Calculated properties

Within WC, Au$_{3}$S$_{3}$SeTa (R3m) (remark: doubtful: it includes the strain energy of another functional's geometry) is found to have an energy of mixing from Au3TaSe4 and Au3TaS4 in the P-43m structure of -3.251 meV/atom.